First-principles data

Within hybrid DFT (HSE06), H at an interstitial site in alpha-quartz germanium dioxide [P3<sub>1</sub>21, No. 152] (charge 0, spin 1/2, about C1 symmetry, nucleus: H with 1 O at 0.98 Å, part of the defect, 2.82 Å from the atom with the most spin) (remark: this charge is never the stable one) is found to have a ¹H principal hyperfine coupling constant (smallest in magnitude) of 12.4 MHz, a median-magnitude eigenvalue of A(¹H) of 18.6 MHz and a largest-magnitude principal value of the ¹H hyperfine tensor of 30.5 MHz.

Within hybrid DFT (HSE06), H at an interstitial site in 3C-silicon carbide (3C polytype, charge 0, spin 1/2, about Cs symmetry, nucleus: H with 1 C at 1.08 Å and 1 Si at 1.66 Å, part of the defect, 1.66 Å from the atom with the most spin) (remark: this charge is never the stable one; the cell is far too small for this state) is found to have a ¹H principal hyperfine coupling constant (smallest in magnitude) of 2.94 MHz, a median-magnitude eigenvalue of A(¹H) of -9.76 MHz and a largest-magnitude principal value of the ¹H hyperfine tensor of -9.76 MHz.

A Zn-on-Ga antisite adjacent to H at an interstitial site in IGZO [P2/m, No. 10] (Ga and Zn ordered in rows, charge +1, spin 1/2, about C1 symmetry, nucleus: H with 1 O at 0.97 Å, part of the defect, 3.55 Å from the atom with the most spin) was studied in hybrid DFT (HSE06), where its ¹H principal hyperfine coupling constant (smallest in magnitude) equals -1.12 MHz, its median-magnitude eigenvalue of A(¹H) equals -1.56 MHz and its largest-magnitude principal value of the ¹H hyperfine tensor equals 2.62 MHz.

Within hybrid DFT (HSE06), H at an interstitial site adjacent to H at an interstitial site in sinoite (disilicon dinitride oxide) (charge +1, spin 1/2, about C1 symmetry, nucleus: H with 1 N at 1.06 Å, part of the defect, 1.52 Å from the atom with the most spin) (remark: this charge is never the stable one) is found to have a ¹H principal hyperfine coupling constant (smallest in magnitude) of 26.5 MHz, a median-magnitude eigenvalue of A(¹H) of -55.9 MHz and a largest-magnitude principal value of the ¹H hyperfine tensor of -56.7 MHz.